Simulation summary

r2SCAN with spin-orbit coupling gives orthorhombic Mg₂O₄Pt (Imma, No. 74) (plane: (1 0 0), donors: 5, acceptors: 5, bias: 0.3) a calculated difference between the lowest direct and fundamental band gaps (E_dir − Eg) of 0.03 eV and a m*_DOS,e (n side) of 2.16 m_0. r2SCAN+rVV10 gives trigonal K₂Pd₂Sn (P-3m1, No. 164) a total magnetic moment per atom of 0.0 μB/atom.